Calculated properties

the transition state of the gas-phase oxidative addition Mo(CO)5 + SiH4 → MoH(SiH3)(CO)5, singlet path, step 2 of 2 by ωB97X-D3(BJ) → interatomic distance R(Si-H) for the bond cleaved during the reaction 3.03 Å, Mayer bond order (MBO) of the Si–H bond cleaved during the reaction 0.00, Mo-Si bond distance (bond that forms during the reaction) 2.60 Å, Mayer bond order of the new Mo–Si bond made by the reaction 0.70, Mo-H bond distance (bond that forms during the reaction) 1.74 Å, Mayer bond order of the new Mo–H bond made by the reaction 0.71
gaseous SiHBr2I, name: dibromoiodosilane by ωB97X-D3(BJ) → interatomic distance d(Si-H) 1.468 Å, central atom–ligand distance d(Si–Br) 2.192 Å, interatomic distance d(Si-I) 2.396 Å, bromine–silicon–bromine angle 109 °, θ_Br-Si-H 109 °, θ_Br-Si-I 110 °
second transition state in the aqueous cleavage of the Si-H bond of Si(SiH3)3-H (a cluster model of silicon) by water, 3 further explicit waters, in pure water, associative path; at this point: Si-H breaks and 2 H transfers by B3LYP-D4/C-PCM → Si–H_LG distance (LG: leaving group) 1.749 Å, magnitude of the imaginary wavenumber 606 cm⁻¹
reactant-side complex (gas-phase ligand exchange, AlH(CH3)2 + SiH2Cl2 → Al(CH3)2Cl + SiH3Cl), multiplicity: singlet by ωB97X-D3(BJ) → Si-H bond distance (bond that forms during the reaction) 2.33 Å, Mayer bond order of the new Si–H bond made by the reaction 0.16
first transition state in the aqueous cleavage of the Si-H bond of SiH(SiH3)2-H (a cluster model of silicon) by HF2⁻, 3 further explicit waters, etchant at 1 mol/L, associative path; at this point: Si-F forms and 2 H transfers by B3LYP-D4/C-PCM → Si–H_LG distance (LG: leaving group) 1.487 Å, magnitude of the imaginary wavenumber 146 cm⁻¹, bond-forming Si–F distance 2.099 Å, angle between the incoming and leaving groups at the reaction center 83 °
intermediate in the aqueous cleavage of the Si-H bond of Si(SiH3)(CH3)(OH)-H (a cluster model of silicon with carbon) by HF, 3 further explicit waters, etchant at 1 mol/L, associative path; at this point: adduct by B3LYP-D4/C-PCM → Si–H_LG distance (LG: leaving group) 1.486 Å, Si–F bond distance (new bond) 1.924 Å, ∠(new ligand–central atom–leaving group) 83 °
the first intermediate in the aqueous cleavage of the Si-H bond of Si(GeH3)F2-H (a cluster model of SiGe) by OH⁻, 3 further explicit waters, etchant at 1 mol/L, associative path; at this point: adduct by B3LYP-D4/C-PCM → Si–H_LG distance (LG: leaving group) 1.486 Å, Si–O bond distance (new bond) 1.699 Å, ∠(new ligand–central atom–leaving group) 118 °
intermediate in the aqueous cleavage of the Si-H bond of SiH2(SiH3)-H (a cluster model of silicon) by F⁻, 3 further explicit waters, etchant at 1 mol/L, associative path; at this point: adduct by B3LYP-D4/C-PCM → Si–H_LG distance (LG: leaving group) 1.561 Å, Si–F bond distance (new bond) 1.914 Å, ∠(new ligand–central atom–leaving group) 179 °
gas-phase reaction Si(CH3)3(N(CH3)2) + SiH(OSiH3)3 → SiH(CH3)3 + Si(OSiH3)3(N(CH3)2), second reactant: a molecular model of a hydride; surface modeled: silica by ωB97X-D3(BJ) → distance between the newly bonded Si and H atoms in the first product 1.49 Å, Mayer bond order (MBO) of the newly formed Si–H bond in the first product 0.94, Hirshfeld charge of Si in the first product 0.36 e, d(Si–N) of the new bond in the second product 1.69 Å, Mayer bond order of the new Si-N bond in the second product 1.21, Hirshfeld charge q(Si) at the reaction site of product 2 0.57 e
gas-phase ligand exchange between SiHCl3 and Al(CH3)3 to form SiCl3CH3 and AlH(CH3)2 by ωB97X-D3(BJ) → length of the reacting Si–H bond in the first reactant 1.47 Å, Mayer bond order of the reacting Si-H bond in the first reactant 0.94, Hirshfeld partial charge on the Si atom of the first reactant 0.35 e, reacting Al-C bond distance in reactant 2 1.96 Å, BO_Mayer(Al–C) of the reacting bond in reactant 2 1.05, q_Hirshfeld(Al) in reactant 2 0.59 e
first transition state in the aqueous oxidation of the Si-H bond of SiH2(SiH3)-H (a cluster model of silicon) by peracetic acid, 3 further explicit waters, etchant at 1 mol/L, multistep oxidation; at this point: Si-O forms by B3LYP-D4/C-PCM → Si–H_LG distance (LG: leaving group) 1.483 Å, magnitude of the imaginary wavenumber 85 cm⁻¹, bond-forming Si–O distance 2.545 Å, angle between the incoming and leaving groups at the reaction center 74 °
first transition state in the aqueous cleavage of the Si-H bond of Si(SiH3)(OH)2-H (a cluster model of silicon) by HF2⁻, 3 further explicit waters, etchant at 1 mol/L, associative path; at this point: Si-F forms by B3LYP-D4/C-PCM → Si–H_LG distance (LG: leaving group) 1.477 Å, magnitude of the imaginary wavenumber 69 cm⁻¹, bond-forming Si–F distance 2.519 Å, angle between the incoming and leaving groups at the reaction center 79 °
SiH(CH3)3 + Si2H6 → CH3Si(CH3)2SiH3 + SiH4 silylation transition state in the gas phase, singlet PES by ωB97X-D3(BJ) → r(Si–H) for the bond being formed 1.63 Å, Mayer's bond order for the nascent silicon-hydrogen bond 0.46
gaseous SiH2(OSiH3)⁺, singlet, cation of: dihydrido(siloxo)silicon by ωB97X-D3(BJ) → central atom–ligand distance d(Si–H) 1.466 Å, central atom–ligand distance d(Si–O) 1.541 Å, H-Si-H angle (at the central atom) 122 degrees, H-Si-O angle (at the central atom) 119 degrees
gaseous SiHCl2I, name: dichloroiodosilane by ωB97X-D3(BJ) → interatomic distance d(Si-H) 1.467 Å, central atom–ligand distance d(Si–Cl) 2.031 Å, interatomic distance d(Si-I) 2.395 Å, chlorine–silicon–chlorine angle 109 °, θ_Cl-Si-H 109 °, θ_Cl-Si-I 110 °
reactant complex of the gas-phase oxidative addition WCp2 + SiH2Cl2 → WH(SiHCl2)Cp2, spin triplet by ωB97X-D3(BJ) → interatomic distance R(Si-H) for the bond cleaved during the reaction 1.47 Å, Mayer bond order (MBO) of the Si–H bond cleaved during the reaction 0.94, W-Si bond distance (bond that forms during the reaction) 4.40 Å, Mayer bond order of the new W–Si bond made by the reaction 0.00, W-H bond distance (bond that forms during the reaction) 3.44 Å, Mayer bond order of the new W–H bond made by the reaction 0.00